| Compound | Symmetry | Case | Functional | Remark | Result |
|---|---|---|---|---|---|
| Mg3ZnSn2Ge2N8 | P1 | - | PET-OMat-S (machine-learned potential) | - | transverse acoustic velocity vT in polycrystalline form 3.841 km s⁻¹; θD from elastic constants 539.4 K |
| HfTiO4 | C2/m | neutral H interstitial, 36-atom cell, from the pure elements | r2SCAN+rVV10 | doubtful: it includes the strain energy of another functional's geometry | E_form 0.79 eV |
| BaSn₅ (112̄0) surface | P6/mmm, no. 191 | d_slab = 10.7 Å | GGA-PBEsol | doubtful | DOS within ~0.2 eV of EF 0.426 states/eV per atom |
| PdNi₅ | C2/m, no. 12 | - | MACE-MPA-0 (machine-learned potential) | - | ΔHf 0.04 eV/atom |